{"formula": "gas-phase dissociation Ti(CH2tBu)Cl3 → TiCl3 + CH2tBu", "xc": "r2SCAN-D4//ωB97X-D3(BJ)", "remark": "not checked against measurements", "BDE at 0 K [eV]": 2.20}
{"formula": "gas-phase dissociation TaO(OH)(OtBu)2 → Ta(OH)(OtBu)2 + O", "xc": "B2GP-PLYP-D3(BJ)//ωB97X-D3(BJ)", "remark": "not checked against measurements", "BDE at 0 K [eV]": 8.08}
{"formula": "the gas-phase dissociation ZnMe2(NHMe2) → ZnMe(NHMe2) + CH3", "xc": "CCSD(T)//ωB97X-D3(BJ)", "remark": "not checked against measurements", "BDE at 0 K [eV]": 3.22}
{"formula": "gas-phase dissociation MgCp(NHtBu) → Mg(NHtBu) + Cp", "xc": "ωB97M-V//ωB97X-D3(BJ)", "remark": "not checked against measurements", "BDE at 0 K [eV]": 3.68}
{"formula": "the gas-phase dissociation MgPhCl → MgPh + Cl", "xc": "CCSD(T)//ωB97X-D3(BJ)", "remark": "not checked against measurements", "BDE at 0 K [eV]": 4.87}
{"formula": "the gas-phase dissociation AsCl2(OiPr) → AsCl2 + OiPr", "xc": "B2GP-PLYP-D3(BJ)//ωB97X-D3(BJ)", "remark": "not checked against measurements", "BDE at 0 K [eV]": 3.33}
{"formula": "gas-phase dissociation TeMe(OtBu) → TeMe + OtBu", "xc": "CCSD(T)//ωB97X-D3(BJ)", "remark": "not checked against measurements", "BDE at 0 K [eV]": 2.29}
{"formula": "the gas-phase dissociation Ni(CO)3(PH3) → Ni(CO)2(PH3) + CO", "xc": "CCSD(T)//ωB97X-D3(BJ)", "remark": "not checked against measurements; some of this molecule's thresholds have a large triples correction", "BDE at 0 K [eV]": 1.36}
{"formula": "gas-phase dissociation MnCp(CO)(CNMe) → MnCp(CO) + CNMe", "case": "CNMe: methyl isocyanide", "xc": "B2GP-PLYP-D3(BJ)//ωB97X-D3(BJ)", "remark": "not checked against measurements; a ground state's spin is unsure; spin-contaminated", "BDE at 0 K [eV]": 1.29}
{"formula": "isolated WOCl4(py) complex splitting into WOCl4 and pyridine", "case": "py: pyridine", "xc": "B2GP-PLYP-D3(BJ)//ωB97X-D3(BJ)", "remark": "not checked against measurements", "BDE at 0 K [eV]": 1.18}
{"formula": "gas-phase dissociation ScCl2(OiPr) → ScCl2 + OiPr", "xc": "CCSD(T)//ωB97X-D3(BJ)", "remark": "not checked against measurements", "BDE at 0 K [eV]": 5.63}
{"formula": "gas-phase dissociation Sc(allyl)3 → Sc(allyl)2 + allyl", "xc": "B2GP-PLYP-D3(BJ)//ωB97X-D3(BJ)", "remark": "not checked against measurements", "BDE at 0 K [eV]": 3.17}
{"formula": "gas-phase dissociation La(vinyl)3 → La(vinyl)2 + C2H3", "xc": "r2SCAN-D4//ωB97X-D3(BJ)", "remark": "not checked against measurements", "BDE at 0 K [eV]": 3.07}
{"formula": "gas-phase dissociation Ge(OH)(iPr-amd) → Ge(OH) + iPr-amd", "case": "iPr-amd: N,N'-diisopropylacetamidinato", "xc": "r2SCAN-D4//ωB97X-D3(BJ)", "remark": "not checked against measurements", "BDE at 0 K [eV]": 3.60}
{"formula": "gas-phase dissociation NbF5(thf) → NbF4(thf) + F", "case": "thf: tetrahydrofuran", "xc": "B2GP-PLYP-D3(BJ)//ωB97X-D3(BJ)", "remark": "not checked against measurements", "BDE at 0 K [eV]": 5.45}
{"formula": "gas-phase dissociation P(NEt2)2(OH) → P(NEt2)2 + OH", "xc": "r2SCAN-D4//ωB97X-D3(BJ)", "remark": "not checked against measurements", "BDE at 0 K [eV]": 3.93}
{"formula": "gas-phase dissociation GaBr3(SMe2) → GaBr2(SMe2) + Br", "xc": "CCSD(T)//ωB97X-D3(BJ)", "remark": "not checked against measurements", "BDE at 0 K [eV]": 3.79}
{"formula": "gas-phase dissociation Sb(SMe)3 → Sb(SMe)2 + SMe", "xc": "B2GP-PLYP-D3(BJ)//ωB97X-D3(BJ)", "remark": "not checked against measurements", "BDE at 0 K [eV]": 2.45}
{"formula": "the gas-phase dissociation YCl2(NiPr2) → YCl2 + NiPr2", "xc": "B2GP-PLYP-D3(BJ)//ωB97X-D3(BJ)", "remark": "not checked against measurements", "BDE at 0 K [eV]": 3.99}
{"formula": "gas-phase dissociation SbMe2(NEtMe) → SbMe(NEtMe) + CH3", "xc": "r2SCAN-D4//ωB97X-D3(BJ)", "remark": "not checked against measurements", "BDE at 0 K [eV]": 2.19}
{"formula": "the gas-phase dissociation YEt2(OH) → YEt2 + OH", "xc": "CCSD(T)//ωB97X-D3(BJ)", "remark": "not checked against measurements", "BDE at 0 K [eV]": 5.62}
{"formula": "the gas-phase dissociation Co(CO)2(NO)(py) → Co(CO)2(NO) + pyridine", "case": "py: pyridine", "xc": "B2GP-PLYP-D3(BJ)//ωB97X-D3(BJ)", "remark": "not checked against measurements", "BDE at 0 K [eV]": 1.23}
{"formula": "gas-phase dissociation MnCp(CO)2(PF3) → MnCp(CO)(PF3) + CO", "xc": "ωB97M-V//ωB97X-D3(BJ)", "remark": "not checked against measurements; the double hybrid and the other functionals disagree; a ground state's spin is unsure", "BDE at 0 K [eV]": 1.90}
{"formula": "gas-phase dissociation Y(iPr)Cl2 → Y(iPr)Cl + Cl", "xc": "CCSD(T)//ωB97X-D3(BJ)", "remark": "not checked against measurements", "BDE at 0 K [eV]": 5.39}
{"formula": "gas-phase dissociation Ta(NEt)F3 → TaF3 + NEt", "xc": "CCSD(T)//ωB97X-D3(BJ)", "remark": "not checked against measurements", "BDE at 0 K [eV]": 5.86}
{"formula": "the gas-phase dissociation Pd(NH2)(hfac) → Pd(NH2) + hfac", "case": "hfac: hexafluoroacetylacetonato", "xc": "r2SCAN-D4//ωB97X-D3(BJ)", "remark": "not checked against measurements", "BDE at 0 K [eV]": 3.48}
{"formula": "gas-phase dissociation NiMe2(tmeda) → NiMe2 + tmeda", "case": "tmeda: tetramethylethylenediamine", "xc": "PBE0-D3(BJ)//ωB97X-D3(BJ)", "remark": "not checked against measurements; a ground state's spin is unsure", "BDE at 0 K [eV]": 1.64}
{"formula": "gas-phase dissociation ZrCl3(hmds) → ZrCl2(hmds) + Cl", "case": "hmds: bis(trimethylsilyl)amido", "xc": "B2GP-PLYP-D3(BJ)//ωB97X-D3(BJ)", "remark": "not checked against measurements", "BDE at 0 K [eV]": 5.06}
{"formula": "the gas-phase dissociation SiMe3(hfac) → SiMe3 + hfac", "case": "hfac: hexafluoroacetylacetonato", "xc": "PBE0-D3(BJ)//ωB97X-D3(BJ)", "remark": "not checked against measurements", "BDE at 0 K [eV]": 4.41}
{"formula": "the gas-phase dissociation Hf(NHMe)(NMe2)3 → Hf(NHMe)(NMe2)2 + NMe2", "xc": "r2SCAN-D4//ωB97X-D3(BJ)", "remark": "not checked against measurements", "BDE at 0 K [eV]": 3.80}
{"formula": "the gas-phase dissociation Ti(NHMe)(NMe2)3 → Ti(NHMe)(NMe2)2 + NMe2", "xc": "B2GP-PLYP-D3(BJ)//ωB97X-D3(BJ)", "remark": "not checked against measurements", "BDE at 0 K [eV]": 3.59}
{"formula": "gas-phase dissociation SbCl2(OtBu) → SbCl(OtBu) + Cl", "xc": "B2GP-PLYP-D3(BJ)//ωB97X-D3(BJ)", "remark": "not checked against measurements", "BDE at 0 K [eV]": 3.47}